Simulation summary

[r²SCAN] ZrHf2Al4C6 [#166], Zn dopant on an Al site (site 1 of 2), sublattice concentration 1/16: density of states within about 0.4 eV of the Fermi level = 0.155 states/eV per atom
[HISS] Ni3RuV4Zr4 [#38]: density of states within about 0.4 eV of the Fermi level = 0.731 states/eV per atom
[HSE06] Al6Co5Ru [#65]: density of states within about 0.4 eV of the Fermi level = 0.141 states/eV per atom
[TM] Ni3Sb2As2 [P21/c]: density of states within about 0.4 eV of the Fermi level = 0.507 states/eV per atom
[r²SCAN] ordered TiPtSe3.5Te0.5 [#6], Fe dopant on a Pt site (next to 5 Se and 1 Te), sublattice concentration 1/4: density of states within about 0.4 eV of the Fermi level = 0.375 states/eV per atom, spin polarisation near the Fermi level = -5.31 %, net spin moment of the cell = 1.931 μB, largest spin moment on one atom = 2.155 μB
[PBEsol] AgAu2Pd6 [#12], neutral Ag-site vacancy, 36-atom supercell: density of states within about 0.4 eV of the Fermi level = 1.313 states/eV per atom
[r²SCAN] Zr5Sb3As [#193]: density of states within about 0.4 eV of the Fermi level = 0.529 states/eV per atom
[HSE06] ZrYPSe [#160], neutral native Se interstitial, 28-atom supercell: density of states within about 0.4 eV of the Fermi level = 0.261 states/eV per atom
[HSE12s] MgLa2Pd3As4 [P-4m2], Cd substituting for Mg, 1 in 4: density of states within about 0.4 eV of the Fermi level = 0.277 states/eV per atom
[HSE06] Pd9Y2La [#123], Cu dopant on a Pd site (site 2 of 4), sublattice concentration 1/18: density of states within about 0.4 eV of the Fermi level = 0.194 states/eV per atom
[TASK] Al4Ti2Sc [#139], neutral native Sc interstitial, 28-atom supercell: density of states within about 0.4 eV of the Fermi level = 0.644 states/eV per atom
[LDA (VWN)] L12 Fe3Ge, Pt dopant on a Ge site, sublattice concentration 1/8: density of states within about 0.4 eV of the Fermi level = 0.990 states/eV per atom, spin polarisation near the Fermi level = -34.84 %, net spin moment of the cell = 50.98 μB, largest spin moment on one atom = 2.150 μB
[r²SCAN] Ru2LaSiAs [#107]: density of states within about 0.4 eV of the Fermi level = 0.407 states/eV per atom
[HSE06] B2 nickel monoaluminide, W dopant on an Al site, sublattice concentration 1/16: density of states within about 0.4 eV of the Fermi level = 0.364 states/eV per atom
[PBEsol] BaRuSbO6 [P312], neutral Ru interstitial, 27-atom cell: density of states within about 0.4 eV of the Fermi level = 0.334 states/eV per atom, spin polarisation near the Fermi level = -63.82 %, net spin moment of the cell = 6.992 μB, largest spin moment on one atom = 1.483 μB
[HSE06] Hg2Pd2La [#69]: density of states within about 0.4 eV of the Fermi level = 0.459 states/eV per atom
[PBEsol] ordered Zr0.4Ti0.6N [#71], neutral B at an interstitial site, 50-atom supercell: density of states within about 0.4 eV of the Fermi level = 0.382 states/eV per atom
[LDA] L10 CuAu [#123], Ga dopant on a Cu site, sublattice concentration 1/16: density of states within about 0.4 eV of the Fermi level = 0.295 states/eV per atom
[MGGAC] niobium gallium carbide MAX phase: density of states within about 0.4 eV of the Fermi level = 0.378 states/eV per atom
[LDA] Co4MgGe6 [#121]: density of states within about 0.4 eV of the Fermi level = 0.344 states/eV per atom
[r2SCAN+D3(BJ)-ATM] Zr6NO [#163], F dopant on an O site, sublattice concentration 1/4: density of states within about 0.4 eV of the Fermi level = 0.619 states/eV per atom
[optB88-vdW] HfAs [#160], neutral C at an interstitial site, 28-atom supercell: density of states within about 0.4 eV of the Fermi level = 0.298 states/eV per atom
[PBEsol] PdCuLaSb2 [#129], neutral B at an interstitial site, 40-atom supercell: density of states within about 0.4 eV of the Fermi level = 0.360 states/eV per atom
[PBEsol] MoNbTaP3 [#156]: density of states within about 0.4 eV of the Fermi level = 0.353 states/eV per atom